Simulation summary

When a neutral Zn antisite on the Ge site in rhombohedral Zn₄CdCaGe₂ in R3̄m (32 atoms per supercell, pure elements as reference) is calculated with r²SCAN+SOC (remark: doubtful: it includes the strain energy of another functional's geometry), the formation energy E_f is 0.19 eV.
When a neutral Ti vacancy (site 1 of 2) in orthorhombic Ti₃PbO₈ in Cmmm (24 atoms per supercell, pure elements as reference) is calculated with DFT (PBEsol), the formation energy E_f is 15.06 eV.
When a neutral Hf vacancy (site 1 of 2) in tetragonal ordered Hf₀.₇₅Zr₀.₂₅O₂ in I4̄2m (24 atoms per supercell, pure elements as reference) is calculated with LAK (remark: doubtful: it includes the strain energy of another functional's geometry), the formation energy E_f is 15.29 eV.
When a neutral Hf antisite on the Zr site in trigonal ordered Hf₀.₅Zr₀.₅STe in P3m1 (24 atoms per supercell, pure elements as reference) is calculated with MACE-MPA-0 (machine-learned potential) (remark: doubtful: it includes the strain energy of another functional's geometry), the formation energy E_f is 0.03 eV.
When a neutral Sn antisite on the Se site (next to 2 Sn and 1 Zr) in a sheet of PtZrSn₂S₄Se₄ (36 atoms per supercell, pure elements as reference) is calculated with DFT (PBE) (remark: doubtful: it includes the strain energy of another functional's geometry), the formation energy E_f is 1.61 eV.
When a neutral Ge antisite on the Sn site in orthorhombic ordered Sn₀.₅Si₀.₂₅Ge₀.₂₅O₂ in Immm (24 atoms per supercell, pure elements as reference) is calculated with DFT (r2SCAN), the formation energy E_f is 0.24 eV.
We ran DFT (PBEsol) on the neutral O interstitial in trigonal MnSe (manganese selenide) in P3̄m1 (36-atom supercell, Se-rich conditions) and found that its formation energy E_f is -0.35 eV.
We ran DFT (PBE) on a neutral Si vacancy (site 1 of 2) in GdScSi2 in Amm2 (28-atom cell, from the pure elements) and found that its formation energy E_f is 2.27 eV.
When a neutral Co vacancy in HfCoNiSi2 in I-4m2 (25-atom cell, from the pure elements) is calculated with PET-OMat-S (machine-learned potential), the formation energy E_f is 1.13 eV.
We ran WC on a neutral K vacancy in tetragonal K₂PdCl₄ (potassium tetrachloropalladate(II)) in P4/mmm (28 atoms per supercell, pure elements as reference) (remark: doubtful: it includes the strain energy of another functional's geometry) and found that its formation energy E_f is 4.85 eV.
We ran DFT (PBEsol) on a neutral In vacancy in cubic indium nitride (32-atom supercell, In-rich conditions) and found that its formation energy E_f is 6.51 eV.
We ran PBE+D3(BJ) on a neutral Se vacancy (site 2 of 3) in monoclinic ordered WS₁.₂₅Se₀.₇₅ in Cm (24 atoms per supercell, pure elements as reference) and found that its formation energy E_f is 3.05 eV.
When a neutral Sn antisite on the Te site in a sheet of PtSnTeSSe₂ (36 atoms per supercell, pure elements as reference) is calculated with DFT (PBE) (remark: doubtful: it includes the strain energy of another functional's geometry), the formation energy E_f is 0.96 eV.
We ran MACE-MPA-0 (machine-learned potential) on a neutral As vacancy in tetragonal Ca₂AsH in P4/mmm (32 atoms per supercell, pure elements as reference) and found that its formation energy E_f is 3.57 eV.
When a neutral O vacancy (site 3 of 4) in triclinic Na₄SnO₄ (sodium orthostannate) in P1̄ (36 atoms per supercell, pure elements as reference) is calculated with DFT (PBEsol), the formation energy E_f is 3.17 eV.
When a neutral Si vacancy (site 3 of 4) in tetragonal ordered Sn₀.₁₂₅Si₀.₈₇₅ in P4̄m2 (32-atom supercell, Si-rich conditions) is calculated with PET-OMAD-S (machine-learned potential), the formation energy E_f is 3.29 eV.
When a neutral O vacancy (site 2 of 3) in KLaTi2O6 in Amm2 (40-atom cell, from the pure elements) is calculated with MACE-MPA-0+D3(BJ) (machine-learned potential), the formation energy E_f is 4.26 eV.
When a neutral Ga self-interstitial in monoclinic ordered Ga₀.₅Al₀.₅N in Cm (48 atoms per supercell, pure elements as reference) is calculated with r²SCAN+D3(BJ)-ATM, the formation energy E_f is 9.50 eV.
We ran DFT (r2SCAN) on a neutral N antisite on the C site in cubic Hf₄CN₃ in Pm3̄m (32 atoms per supercell, pure elements as reference) and found that its formation energy E_f is -1.35 eV.
We ran PBE+D3(BJ) on a neutral Cs interstitial in α-CsCl in Pm-3m (32-atom cell, Cs-rich) (remark: doubtful: it includes the strain energy of another functional's geometry) and found that its formation energy E_f is 4.97 eV.
When a neutral P vacancy in rhombohedral GaP (gallium phosphide) in R3̄m (biaxially strained by +0.75% in the (0001) plane, supercell of 28 atoms, phosphorus-rich) is calculated with DFT (r2SCAN) (remark: doubtful: it includes the strain energy of another functional's geometry), the formation energy E_f is 2.91 eV.
We ran r²SCAN+rVV10 on a neutral Ga self-interstitial in trigonal ordered GaSe₀.₆₂₅S₀.₃₇₅ in P3m1 (48 atoms per supercell, pure elements as reference) and found that its formation energy E_f is 2.15 eV.
When a neutral O vacancy (site 8 of 10) in monoclinic Ta₃SbO₁₀ in Pm (28 atoms per supercell, pure elements as reference) is calculated with AM05 (remark: doubtful: it includes the strain energy of another functional's geometry), the formation energy E_f is 1.35 eV.
We ran DFT (PBE) on the neutral O interstitial in rhombohedral HfCaAs₂ in R3̄m (in-plane biaxial strain of -0.5%, (0001) orientation (pseudocubic {111}), 28-atom simulation cell, elemental phases as reference) and found that its formation energy E_f is -1.80 eV.
We ran DFT (PBE) on a neutral O vacancy (site 1 of 3) in orthorhombic ordered Zr₀.₂₅Ti₀.₇₅O₂ in C222 (36 atoms per supercell, pure elements as reference) and found that its formation energy E_f is 4.53 eV.
When a neutral Ge vacancy in monoclinic ordered Ge₀.₂₅Si₀.₇₅O₂ in P2/m (48 atoms per supercell, pure elements as reference) is calculated with SevenNet-l3i5 (machine-learned potential), the formation energy E_f is 10.26 eV.
We ran PET-MAD-S 1.6 (machine-learned potential) on a neutral Se vacancy (site 2 of 4) in a sheet of BiSb3Se4Te2 (20-atom cell, from the pure elements) and found that its formation energy E_f is 1.42 eV.
When a neutral C vacancy (site 4 of 5) in rhombohedral Ti₂Si₃C₅ in R3m (40 atoms per supercell, pure elements as reference) is calculated with SevenNet-l3i5+D3(BJ) (machine-learned potential), the formation energy E_f is 0.72 eV.
We ran revPBE on a neutral Ge vacancy (site 3 of 3) in Si2CGe in P3m1 (36-atom cell, from the pure elements) (remark: doubtful: it includes the strain energy of another functional's geometry) and found that its formation energy E_f is -1.25 eV.
When a neutral Te vacancy in TaMoS3Te in P3m1 (24-atom cell, from the pure elements) is calculated with DFT-LDA (remark: doubtful: it includes the strain energy of another functional's geometry), the formation energy E_f is 2.50 eV.
We ran DFT (PBEsol) on a neutral N vacancy (site 1 of 4) in trigonal ordered In₀.₂₅Ga₀.₇₅N in P3m1 (32 atoms per supercell, pure elements as reference) and found that its formation energy E_f is 1.40 eV.
When a neutral Mg antisite on the Zn site (site 2 of 3) in monoclinic ordered Mg₀.₅Zn₀.₅O in C2 (36 atoms per supercell, pure elements as reference) is calculated with PBEsol+D3(BJ) (remark: doubtful: it includes the strain energy of another functional's geometry), the formation energy E_f is -2.36 eV.